Formula; Functional; E_abs(⁴A_2 → ⁴T_2) [eV]; Stokes shift energy of the ⁴T_2 level [eV]; Emission energy [eV]
K2SiF6:Mn⁴⁺ at 7 GPa; embedded-cluster CASCI(3,5) on r2SCAN orbitals; 2.585; 0.368; 1.792